According to GGA-PBE, La2CoFeO6 (P4/mmm) has a volume per atom of 11 Å³/atom.
According to r²SCAN, magnesium zinc oxide (Mg<sub>4</sub>ZnO<sub>5</sub>) (I4/mmm) has a hole effective mass (harmonic mean over directions) of 0.866 m_0.
According to MACE-MPA-0 (machine-learned potential), Al<sub>2</sub>ZnP<sub>2</sub>I<sub>2</sub> (C2) (-1% (001) biaxial strain) has a strain energy per atom of 1.045 meV/atom and an average in-plane stress (tensile positive) of -0.568 GPa.
According to PET-MAD-S 1.6 (machine-learned potential), CdZnS2 (P3m1) (+0.75% uniaxial strain along [1-100]) has a strain energy per atom of 0.195 meV/atom and a stress along the uniaxial loading direction (positive for tension) of 0.412 GPa.
According to HSE06@PBE, potassium bismuth oxide (KBiO<sub>2</sub>) (R-3m) (10 GPa) has a computed smallest direct gap of 2.818 eV.
At the GGA-PBE level, GaN (P-6m2) shows an average DOS within approximately ±0.2 eV of the Fermi level of 0.270 states/eV per atom, an average band velocity magnitude at E<sub>F</sub> of 4.953 10⁵ m/s and an energy relative to wurtzite of 948.7 meV/atom.
According to GGA-PBEsol, tin tungsten oxide (SnWO<sub>5</sub>) (Pm) (-1.6% (001) biaxial strain) has an average in-plane stress (tensile positive) of -4.711 GPa.
According to SevenNet-0 (machine-learned potential), RhPtO4 (Pmmm) (+1.2% biaxial strain in the (001) plane) has a strain energy per atom of 5.206 meV/atom and an average in-plane stress (tensile positive) of 6.138 GPa.